Simulation summary

| crystal | system | functional | remark | result |
|---|---|---|---|---|
| amorphous In-Ga-Zn oxide (In:Ga:Zn = 2:3:1) | O atom (bonded to 1 In, 1 Ga and 1 Zn at 1.81 to 2.10 Å), defect-free, quenched sample 3 | r²SCAN with semicore states | such values missed their lab check; a learned potential made the glass | ¹⁷O quadrupolar coupling constant C_Q 6.14 MHz |
| the transition state in the aqueous cleavage of the Ga-O bond of Ga(OH)2(H2O)-OZn(OH)(H2O)2 (a cluster model of an oxide of In, Ga, Zn or Sn, such as IGZO or ITO) by acid hydrolysis with H3O⁺ | 3 further explicit waters, etchant at 1 mol/L, hydrolysis; at this point: Ga-O forms, Ga-O breaks and H transfer | B3LYP-D4/C-PCM | - | Ga(central)–O(leaving) bond length 2.476 Å; imaginary frequency magnitude 161 cm⁻¹; Ga···O distance for the bond being formed 2.000 Å; angle between the incoming and leaving groups at the reaction center 64 deg |
| Mg replacing Cu at the Σ5 [001](310) symmetrical tilt boundary of fcc Cu | GB coverage of one Mg atom per 0.20 nm², uniaxial strain along the GB normal at 0 K with no lateral strain, 40-site bicrystal supercell, shortest dimension 3.6 Å, 12 Å between GBs, zero strain at the solute-free bicrystal length, positive in tension | RPBE | - | σ_nn(ε = 0%) -1.7 GPa; σ_nn(ε = 3%) 2.5 GPa; σ_nn(ε = 6%) 5.7 GPa; σ_nn(ε = 9%) 8.5 GPa; σ_nn(ε = 12%) 10.7 GPa; σ_nn(ε = 15%) 12.0 GPa |
| wurtzite aluminum nitride | germanium dopant on an aluminum site paired with a native nitrogen interstitial (Ge_Al–N_i), charge -2, Cs symmetry, local vibrational mode: the highest of 2, mostly of atoms other than the defect's N | r2SCAN | - | normalised kinetic energy distribution (KED) weight in the mode for a neighbouring N atom 2.38 Å away from the defect's N 0.72; fractional contribution to the mode kinetic energy from an Al atom in the neighbourhood of the defect 0.11; fraction of the mode's kinetic energy localized on the defect's N atom 0.09 |